- K2Li2ThO4 (space group C2/m), -2.25% biaxial strain in the (001) plane, other dimensions held: hybrid DFT (HSE06) calculated band gap Eg 4.74 eV
- tetragonal BaZn3In (space group I4mm, tetragonal): DFT (PBEsol) formation energy -0.22 eV/atom